With PBE0-D3(BJ) on r2SCAN+rVV10 geometries, we obtain for the reaction Ta-O + CH3OH → Ta-OCH3 + H-O of one molecule with one Ta-O bond in Ta$_2$O$_5$ with an amorphous structure (one bond selected for low E$_{TS}$, r = 1.9 Å, CN(attacked Ta) = 6 O, CN(leaving O) = 2 Ta, θ(Ta–O–Ta) = 130°) (remark: the same calculation in r2SCAN+rVV10 missed its lab check on reaction energies; a learned potential made the glass; other bonds change too; the search is unsure in glasses with a metal; the attacked bond doesn't fully break) a reaction energy (from the free gas and the empty glass, negative if favourable) of -0.42 eV. Calculations on HCOOH* → HCO* + OH* on (CH$_3$)$_3$CN-precovered Mo(110) (1.7 (CH$_3$)$_3$CN/nm²) (1.75 nm² surface supercell) with rev-vdW-DF2 (remark: not checked against measurements) yield a reaction energy (each species adsorbed separately) of -1.52 eV. With r2SCAN+rVV10, we obtain for the ligand transfer F* + B(CH3)3 → CH3* + BF(CH3)2, which hands CH3 to a top Mg atom (originally bonded to 5 F) on (110) MgF$_2$ (surface unit cell of 1.58 nm²) (remark: not checked against measurements; the product has a lower form) a reaction energy (from the separated reactants to the separated products) of 2.40 eV and a desorption energy of the gaseous product of 1.19 eV. With HSE06-D3(BJ)//r2SCAN+rVV10, we obtain for the etch step (*F)(*P)(*PF)2InF2 → the surface without it + InF3(g) (InF3 leaving; once the site has reacted with 3 F2) on adsorbate-free InP(110) (surface unit cell of 1.47 nm²) (remark: not checked against measurements; it's only for a move to another site; other bonds change too) a reaction energy (to the adsorbed products, before desorption) of 0.47 eV. With r2SCAN+rVV10//rev-vdW-DF2, we obtain for the reaction SiCl* → Cl* + Si* on Ru/Si-terminated CsCl-type RuSi(110) precovered with 14.4 Si per nm² (0.97 nm² cell) (remark: not checked against measurements; the surface itself rearranges; an adsorbed state may be short-lived) a reaction energy (each species adsorbed separately) of 0.22 eV. Calculations on SiClCH2CHCH2* → SiCH2CHCH2* + Cl* on Co/Si-terminated CoSi2(110) with optB88-vdW//rev-vdW-DF2 (remark: not checked against measurements; the surface itself rearranges) yield a reaction energy (each species adsorbed separately) of 0.50 eV. Calculations on the MoSi$_2$(110) surface step MoOI$_3$(a) → MoI$_3$(a) + O(a) (tetragonal phase, Mo/Si-terminated) with optB88-vdW//rev-vdW-DF2 (remark: this method puts whole depositions too far uphill) yield a reaction energy (each species adsorbed separately) of 0.25 eV. Calculations on the splitting of an AlF adsorbate into aluminum and fluorine adatoms on the NiAl(100) face terminated by its aluminum layer with r2SCAN+rVV10//rev-vdW-DF2 (remark: this method puts whole depositions too far uphill) yield a reaction energy (each species adsorbed separately) of -0.37 eV. With RPBE//r2SCAN+rVV10, we obtain for the reaction AsH* → As* + H* (decomposition of an adsorbed fragment; the group's H moves to a surface Ge atom that is three or more bonds from its site) bridging neighbouring atoms of two dimers in one row (Ge and Ge) on Ge(001)-(2×1) with no spectator adsorbates around the reaction site (surface cell area 2.56 nm²) (remark: not checked against measurements; other bonds change too; the surface rearranged as it relaxed) a reaction energy of -0.18 eV. With rev-vdW-DF2 on r2SCAN+rVV10 geometries, we obtain for the reaction Si-O + NH3 → Si-NH2 + H-O of one molecule with one Si-O bond in Hf$_2$Si$_2$O$_5$N$_2$ with an amorphous structure (for one 1.65 Å bond taken as typical, between an attacked Si with 2 O and 2 N nearest neighbours and a leaving O with 1 Si and 2 Hf at 85° and 133° to the bond) (remark: the same calculation in r2SCAN+rVV10 missed its lab check on reaction energies; a learned potential made the glass; other bonds change too; the search is unsure in glasses with a metal; includes a lasting rearrangement of the glass) a reaction energy (from the free gas and the empty glass, negative if favourable) of 1.65 eV. With rev-vdW-DF2, we obtain for the reaction IrO(EtCp)* → Ir(EtCp)* + O* on Ir(100) (remark: this method puts whole depositions too far uphill; an adsorbate's ring lies on the surface, and has nearly left its metal) a reaction energy (each species adsorbed separately) of -0.39 eV. Calculations on the etch step (*O)2SiCl2 + HCl(g) + H2O(g) → (*O)SiCl3 + *OH + H2O(g) (HCl breaking the Si-O back bond, with H2O as the proton's relay) on α-quartz SiO$_2$(0001) surface with 9.7 geminal OH groups per nm² (1.44 nm² supercell) with HSE06-D3(BJ)//r2SCAN+rVV10 (remark: not checked against measurements) yield a reaction energy (from the separated reactants to the separated products) of 0.23 eV, a reaction energy (from the separated reactants to the adsorbed products, before desorption) of 0.02 eV and a desorption energy of the gaseous product of 0.21 eV. Calculations on the reaction O-H* + MoO2Cl2 → O-MoO2Cl* + HCl (first ligand exchange) on hydroxylated wurtzite ZnO(10-10), with 3.0 terminal OH, 3.0 bridging OH and 3.0 H2O per nm² (1.34 nm² surface cell) with r2SCAN+rVV10 (remark: not checked against measurements) yield a reaction energy (from the separated reactants to the separated products, at the best site found) of -0.68 eV. Calculations on HCHO* dissociation to CH$_2$* + O* on the HfN(100) surface exposing both Hf and N with rev-vdW-DF2 (remark: not checked against measurements) yield a reaction energy (each species adsorbed separately) of -0.05 eV. Calculations on the reaction Al(CH3)2I* → Al(CH3)2* + I* on Al/Cu-terminated η2-CuAl(001) (axes b < c < a) with r2SCAN+rVV10//rev-vdW-DF2 (remark: this method puts whole depositions too far uphill) yield a reaction energy (each species adsorbed separately) of 0.11 eV. With HSE06-D3(BJ)//r2SCAN+rVV10, we obtain for the reaction O-H* + Cu(hfac)2 → O-Cu(hfac)* + Hhfac (first ligand exchange) on hydroxylated monoclinic HfO2(-111), with 2.3 terminal OH and 2.3 bridging OH per nm² (1.31 nm² cell) (remark: not checked against measurements) a reaction energy (from the separated reactants to the separated products) of -0.40 eV, a reaction energy (from the separated reactants to the separated products, at the best site found) of -0.43 eV, a reaction energy (from the separated reactants to the adsorbed products, before desorption) of -1.43 eV and a desorption energy of the gaseous product of 1.04 eV.